Simulation summary

According to r²SCAN ΔSCF on r²SCAN+rVV10 geometries, an I atom (bonded to 2 Ta of the surface) of reacted HI (split into I (on Ta) and H (on Ta)) on clean, distorted cubic TaN(100) surface (surface concentration Γ = 0.65 nm⁻²) (remark: its lab check passed, but had no case like this; the thin slab distorts; the surface is metastable, as it has a lower form; the slab is probably too thin, so it may be 0.4 eV off; other products may be lower) has an I 3d5/2 binding energy (referenced to the Fermi level, calibrated to one measured line) of 619.81 eV.